Simulation summary

At the r2SCAN+D3(BJ) level, monoclinic tellurium (C2) shows a shear modulus (Hill average) of 15.44 GPa, a Young's modulus (Hill average) of 37.58 GPa and a Poisson's ratio (Hill average) of 0.217. Measurements on Te (P3121) find a shear modulus of 15.7 GPa (291 K) and a Young's modulus of 41 GPa. Measurements on Te (hexagonal, P3121) find a Poisson's ratio of 0.33.
According to PBE, the (11-20) surface of rhombohedral SrHfCO (R3m) (slab thickness = 5.2 Å) has an ionization potential of 2.9 eV.
At the PBE level, the (0 1 0) surface of C54 titanium disilicide (slab thickness = 8.2 Å) shows a density of states within about 0.2 eV of the Fermi level of 0.539 states/eV per atom.
At the r2SCAN+rVV10 level, the (0 1 0) surface of monoclinic InScAl2O6 (indium scandium aluminum oxide) (P21/c) (slab thickness = 10.3 Å) shows an ionization potential of 6.3 eV.
According to HSE06, the Cd(Al) defect (site 3 of 3) in trigonal LuAl3N4 (lutetium aluminum nitride) (P3m1) (doped with 8.33% cadmium) has a theoretical gap between filled and empty levels of 0.000 eV.
According to r²SCAN, the (0 1 0) surface of orthorhombic platinum monosilicide (slab thickness = 7.2 Å) has a work function of 4.9 eV. As measured, PtSi (Pnma) has a work function of 5.4 eV (300 K).
According to rVV10, hexagonal ordered W0.5Mo0.5S2 (P-6m2) has a lattice constant a of 3.214 Å and a lattice constant c of 12.45 Å.
According to PBEsol, tetragonal SrHfO3 (I4/mcm) has a mean electronic relative permittivity of 4.444, a long-wavelength refractive index (mean over directions) of 2.108 and a birefringence (extraordinary less ordinary index) of 0.033.